wurtzite aluminum nitride [No. 186], Y$_{\mathrm{Al}}$ center, charge +1, spin 1/2, about Cs symmetry, nucleus: Al with 4 N at 1.86 to 1.90 Å, 5.27 Å from the atom with the most spin, mean of 2 alike by PBEsol on HSE06 geometries (remark: the isotropic part lacks core polarization) -> isotropic ²⁷Al HFCC 0.61 MHz, axial part b of the aluminum-27 hyperfine interaction (A∥ = A$_{iso}$ + 2b) 0.19 MHz
corundum (aluminum oxide), Zr$_{\mathrm{Al}}$–H$_{\mathrm{i}}$ complex, charge -2, spin 1, about C3 symmetry, nucleus: Al with 6 O at 1.83 to 2.02 Å, 3.44 Å from the atom with the most spin, mean of 3 alike by DD-PBE0 on HSE06 geometries (remark: the isotropic part lacks core polarization) -> isotropic ²⁷Al HFCC 5.60 MHz, axial part b of the aluminum-27 hyperfine interaction (A∥ = A$_{iso}$ + 2b) 0.52 MHz